We ran DFT-r2SCAN on WC (P-6m2) (WC-type structure, in shear on (0001) along [2-1-10], other stresses relaxed) and found that its E_strain at shear strain γ = 1.4% is 2.0 meV atom⁻¹, its E_strain at shear strain γ = 3.5% is 12.6 meV atom⁻¹, its E_strain at shear strain γ = 7% is 49.6 meV atom⁻¹, its E_strain at shear strain γ = 10.5% is 109.1 meV atom⁻¹ and its E_strain at shear strain γ = 14% is 187.7 meV atom⁻¹.
When Co (cobalt) (Fm3̄m) (under (111)[11̄0] shear, all other stress components relaxed) is calculated with DFT-PBEsol, the E_strain at shear strain γ = 1.4% is 0.6 meV atom⁻¹, the E_strain at shear strain γ = 3.5% is 3.6 meV atom⁻¹, the E_strain at shear strain γ = 7% is 13.3 meV atom⁻¹, the E_strain at shear strain γ = 10.5% is 27.5 meV atom⁻¹, the E_strain at shear strain γ = 12.2% is 35.7 meV atom⁻¹ and the E_strain at shear strain γ = 14% is 44.4 meV atom⁻¹.
When TaN (tantalum nitride) (P6̄2m) (ε structure, uniaxial tensile stress in the [21̄1̄0] direction) is calculated with DFT-r2SCAN, the E_strain at tensile strain ε = 1% is 1.6 meV atom⁻¹, the E_strain at tensile strain ε = 2.5% is 9.9 meV atom⁻¹, the E_strain at tensile strain ε = 5% is 38.5 meV atom⁻¹, the E_strain at tensile strain ε = 7.5% is 83.8 meV atom⁻¹, the E_strain at tensile strain ε = 10% is 143.8 meV atom⁻¹ and the E_strain at tensile strain ε = 12.5% is 216.4 meV atom⁻¹.
We ran DFT-r2SCAN on Ag (silver) (Fm3̄m) (under (110)[001] shear, all other stress components relaxed) (remark: past the first instability in r2SCAN) and found that its E_strain at shear strain γ = 17.5% is 65.5 meV atom⁻¹, its E_strain at shear strain γ = 21% is 89.2 meV atom⁻¹, its E_strain at shear strain γ = 23% is 102.5 meV atom⁻¹, its E_strain at shear strain γ = 24.5% is 112.5 meV atom⁻¹, its E_strain at shear strain γ = 26.2% is 123.5 meV atom⁻¹ and its E_strain at shear strain γ = 28% is 133.9 meV atom⁻¹.